First-principles data

Formula & Theory & Remark & Upper-terrace surface diffusion activation energy, hop mechanism [eV] & Energy barrier for hops parallel to the step, at its lower edge [eV] & Step-descent barrier by hopping, from the upper step edge [eV] & Step-edge (Ehrlich–Schwoebel) barrier for interlayer hopping, descent saddle minus terrace saddle [eV] & Energy barrier for an adatom at the upper step edge to descend by exchange with a step-edge atom [eV] & Step-edge (Ehrlich–Schwoebel) barrier for interlayer exchange, descent saddle minus terrace saddle [eV] \\
\hline
a single W adatom at a close-packed step of Cu(100) & r2SCAN+rVV10 & this method missed its lab check on barriers; the adatom is metastable, as it's lower once it enters or rearranges the surface; functionals disagree on its spin & 0.567 & 0.416 & 1.130 & 0.660 & 0.365 & -0.104 \\
single Rh adatom at an A-type step on Rh(111) with Zn in every other edge site & RPBE & the same calculation in r2SCAN+rVV10 missed its lab check on barriers; the added element's arrangement is assumed & 0.133 & 0.754 & 0.833 & 0.664 & 0.220 & 0.051 \\